Simulation summary

low-density amorphous InGaZnO4 (4.75 g/cm³), 10 non-hydroxyl O atoms (those within 4 Å of the defect) at interstitial H (charge +1; as a hydroxyl; nearest metals Zn at 2.6 Å, In at 2.6 Å, In at 2.7 Å, Ga at 3.3 Å and Ga at 3.6 Å) / r2SCAN meta-GGA (remark: not checked against measurements; a learned potential made the glass; includes a lasting rearrangement of the glass; without the cell's charged background, about 0.2 eV higher per unit of positive charge) / average initial-state O 1s BE shift vs. the same atoms in the defect-free cell 0.09 eV